First-principles data

Formula  Space group  Case  Theory  Remark  Result
fragmentation of an isolated GeCl(NH2) molecule into GeCl⁻ and NH2 upon electron attachment  -  -  B2GP-PLYP-D3(BJ)//ωB97X-D3(BJ)  not checked against measurements  thermochemical threshold energy at 0 K 2.52 eV
electron-attachment-induced dissociation of gaseous IBr into Br⁻ and a neutral iodine atom  -  -  PBE0-D3(BJ)//ωB97X-D3(BJ)  not checked against measurements  thermochemical threshold energy at 0 K -1.47 eV
amorphous 1:3:6 indium-gallium-zinc oxide  -  Zn atom (bonded to 4 O and 1 H; to 4 O without the defect; 1.96 Å from the defect) at interstitial H (charge -1; as H on metal; nearest metals Ga at 1.6 Å, Zn at 2.0 Å, Zn at 2.1 Å, Zn at 3.2 Å and Zn at 3.3 Å)  r2SCAN meta-GGA  not checked against measurements; a learned potential made the glass; usually not the lowest form at this charge; without the cell's charged background, about 0.2 eV higher per unit of positive charge; with the core hole its sign may differ  initial-state Zn 1s binding-energy shift (relative to its element's mean in the defect-free film) 0.00 eV; initial-state Zn 1s binding-energy shift (relative to the same atom without the defect) -0.06 eV
polar Pca2₁ phase of Hf0.5Zr0.5O2 with 6.25 cat.% Ce  -  (111)-oriented film at -2% epitaxial strain, biaxial, one Hf15Zr15Ce2O64 special quasirandom structure, uniform switching through the Pbcm phase, oxygen ions passing through the cation planes  HSE06 on r²SCAN+rVV10 geometries  -  calculated band gap (at the transition state) 4.01 eV
amorphous In-Ga-Zn oxide (In:Ga:Zn = 2:1:2)  -  O atom (bonded to 1 Ga and 3 Zn; 3.11 Å from the defect) at interstitial H (charge +1; as a hydroxyl; nearest metals Ga at 2.4 Å, In at 2.4 Å, In at 2.7 Å, Zn at 2.8 Å and Zn at 3.0 Å)  LAK on r²SCAN geometries  such values missed their lab check; a learned potential made the glass  quadrupole coupling C_Q of ¹⁷O 1.55 MHz
Co–Os pair (neutral atoms, isolated)  -  unrestricted formalism, lowest electronic state obtained  scalar-relativistic ωB97M-V  unlike r2SCAN's  net number of unpaired spins (1 Å apart) 1; net number of unpaired spins (1.5 Å apart) 1; net number of unpaired spins (1.6 Å apart) 3
the gas-phase dissociative electron attachment e⁻ + GeF(OH)3 → Ge(OH)3 + F⁻  -  -  r²SCAN-D4//ωB97X-D3(BJ)  not checked against measurements  thermochemical threshold energy at 0 K 2.05 eV
monoclinic ZrO2  -  C atom occupying an O lattice site adjacent to an interstitial H atom, lowest-energy configuration for each charge state  r2SCAN meta-GGA  not checked against measurements  transition level above valence band (+3/+1) 1.87 eV; pressure coefficient of the transition level's height above the valence band (+3/+1) -32 meV/GPa; pressure coefficient of the transition level's depth below the conduction band (+3/+1) 33 meV/GPa
Si(100)(2×1) with two F atoms per dimer (one on each Si)  -  etch step F2(g) → F (on a further Si) + F (on the site's neighbour Si and the site's own Sn), with the surface's Si-Sn (the named bond) parted (the first reaction of F2 near the Sn-Si back bond of (*Si)2SnF2; once the site has reacted with 1 F2; Sn in place of the reacting Si atom), periodic slab with a lateral area of 1.18 nm²  transition-state theory on HSE06-D3(BJ)//r²SCAN+rVV10  r2SCAN+rVV10 missed its lab check on barriers; another bond may react more easily; the saddle may be that of another motion  log10 of the rate of crossing the barrier in s⁻¹ (from the gas at 1 Torr, per free site, 25 °C) 2.6; log10 of the rate of crossing the barrier in s⁻¹ (from the gas at 1 Torr, per free site, 250 °C) 3.0; log10 of the rate of crossing the barrier in s⁻¹ (from the gas at 1 Torr, per free site, 600 °C) 3.3
rutile GeO2  -  F atom occupying an O lattice site adjacent to a Ge vacancy defect, charge -2, spin 1/2, about Cs symmetry, nucleus: O with 3 Ge at 1.87 to 1.92 Å, 2.65 Å from the atom with the most spin, mean of 2 alike  r²SCAN on HSE06 geometries  in a test radical the isotropic part was over 25% off the all-electron value  isotropic ¹⁷O hyperfine coupling a -3.59 MHz; axial ¹⁷O hyperfine coupling b (A∥ = a + 2b) -4.56 MHz
amorphous 1:2:1 indium-gallium-zinc oxide  -  O atom (bonded to 2 In and 1 Ga; 3.30 Å from the defect) at an O vacancy (charge +2; the missing O was bonded to 1 In and 2 Ga; nearest metals In at 1.8 Å, Ga at 2.1 Å, Ga at 2.9 Å, Zn at 3.2 Å and Ga at 3.3 Å)  r2SCAN meta-GGA  not checked against measurements; a learned potential made the glass; without the cell's charged background, about 0.2 eV higher per unit of positive charge; with the core hole its sign may differ  initial-state O 1s binding-energy shift (relative to its element's mean in the defect-free film) -0.02 eV; initial-state O 1s binding-energy shift (relative to the same atom without the defect) 0.48 eV
transition state of the gas-phase protolysis CoCp2 + HCOOH → Co(HCOO)Cp + CpH  -  doublet pathway  ωB97X-D3(BJ)  -  magnitude of the imaginary frequency 1523 cm-1; total Hirshfeld charge on the first reactant's atoms 0.07 e; net spin population on the first reactant's atoms 0.98
Si (Fd-3m) with Te on 0.781% of the Si sites (3.9×10²⁰ cm⁻³)  -  periodic array of neutral dopants, at the undoped r2SCAN lattice, no spin-orbit coupling  LAK on r²SCAN geometries  the same calculation in HSE06 missed its lab check  optical effective mass (undoped host with as many electrons in rigid bands) 0.375 m_e; unscreened plasma energy (undoped host with as many electrons in rigid bands) 1.69 eV
silicon nitride wet-etch step in which H2O cleaves the Si-N bond of the model cluster Si(NH2)2F-NHSiH3 in aqueous solution  -  model with 4 extra explicit waters, reacting associatively in pure water  LC-ωPBE-D3(BJ)/SMD//B3LYP-D4  this method missed its lab check  Gibbs energy of the reactant complex relative to the separated reactants (25 °C) 20.3 kJ/mol; Gibbs energy of the first transition state relative to the separated reactants (Si-O forms, 25 °C) 39.3 kJ/mol; Gibbs energy of the first intermediate relative to the separated reactants (adduct, 25 °C) 32.4 kJ/mol; Gibbs energy of the second intermediate relative to the separated reactants (adduct, 25 °C) 53.9 kJ/mol; Gibbs energy of the third intermediate relative to the separated reactants (adduct, 25 °C) -22.8 kJ/mol; Gibbs energy of the fourth transition state relative to the separated reactants (H transfer, 25 °C) 27.8 kJ/mol
amorphous SiO2 with 4.1 Si-CH3 groups/nm²  -  C atom (in a molecule with no bond to the surface; bonded to 2 H, N and C; one of 4 alike) of intact adsorbed Zr(NEtMe)4, adsorption density 0.69 nm⁻²  HSE06 ΔSCF on r²SCAN+rVV10 geometries  its lab check passed, but had no case like this; one small patch, and a learned potential made the glass  core-level C 1s binding energy (from the vacuum level of the adsorbate-free surface, calibrated to one measured line) 290.06 eV
surface reaction CH3CH2CH2CH_ads → CH3CH2CH2C_ads + H_ads on single-crystal Co(0001)  -  -  RPBE//rev-vdW-DF2  -  activation barrier from the adsorbed reactant 0.05 eV
amorphous indium gallium oxide with an atomic In:Ga ratio of 1:5  -  In atom (bonded to 6 O; 3.95 Å from the defect) at an O vacancy holding one H (charge +1; as H on metal; the missing O was bonded to 3 Ga; nearest metals Ga at 1.8 Å, Ga at 2.2 Å, Ga at 2.3 Å, Ga at 2.8 Å and Ga at 3.4 Å)  r2SCAN meta-GGA  not checked against measurements; a learned potential made the glass; without the cell's charged background, about 0.2 eV higher per unit of positive charge; with the core hole its sign may differ  initial-state In 1s binding-energy shift (relative to its element's mean in the defect-free film) -0.42 eV; initial-state In 1s binding-energy shift (relative to the same atom without the defect) 0.16 eV
borophosphosilicate glass with a 3:2:14 molar ratio of boron to phosphorus to silicon (model composition Si28B6P4O75)  -  reaction P-O + H2 → P-H + H-O of one molecule with one P-O bond, attack on P in one PO4 unit, breaking a representative 1.57 Å bond to the O that bridges 1 P and 1 Si at 128°  r²SCAN+rVV10  not checked against measurements; the glass is a bond-switching model  energy of the molecule beside the bond before it reacts (relative to the free gas and the empty glass) -0.10 eV
LaPd2Si2  I4/mmm  r2SCAN-relaxed structure  LAK  -  mean Fermi velocity 6.99 ×10⁵ m/s
single In atom on free-standing ML 1H-WSe2 with a pair of nearest-neighbour vacant Se columns  -  -  rev-vdW-DF2 on r²SCAN+rVV10 geometries  not checked against measurements; the highest hop lies on one face, not in the crossing; leaving the opening costs more  barrier to pass through the sheet from where it lands 1.23 eV
W vacancy in amorphous Ta40W35Si25  -  site-averaged  PBEsol on r²SCAN geometries  not checked against measurements; a learned potential made the glass; only 2 sites gave a value; sites were chosen for an easy hop of the host's atom  formation energy (against bulk W) 1.77 eV
CH3 loss from Si(CH3)(OC(CF3)(CHC(CF3)(O)))* on Cu(111) to give SiOC(CF3)(CHC(CF3)(O))* and CH3*  -  -  RPBE//rev-vdW-DF2  not checked against measurements  reaction energy (each species adsorbed separately) 1.26 eV
α-Al2O3  R-3c  Cl atom occupying an O lattice site adjacent to a Cl atom occupying an O lattice site, charge 0, atom: Al with 4 O at 1.78 to 1.93 Å and 2 Cl at 2.28 to 2.30 Å, 2.3 Å from the defect  r²SCAN ΔSCF  such values missed their lab check, which had only other elements  initial-state part of the Al 2p shift (relative to the perfect crystal) 0.34 eV
Zn–Ir pair (neutral atoms, isolated)  -  state: lowest found, energy reference: free atoms  scalar-relativistic LDA  not checked against measurements  interaction energy (0.35 Å apart) 8028.6 eV; interaction energy (0.4 Å apart) 5445.9 eV; interaction energy (0.45 Å apart) 3826.3 eV; interaction energy (0.5 Å apart) 2749.8 eV; interaction energy (0.6 Å apart) 1445.4 eV; interaction energy (0.7 Å apart) 785.9 eV